| crystal | symmetry | case | theory | density of electronic states g(E) within roughly 0.4 eV on either side of the Fermi level [states/eV per atom] |
|---|---|---|---|---|
| HfTi7Si8 | Pm | neutral Si vacancy (site 1 of 8), 32-atom cell | GGA-PBE | 0.540 |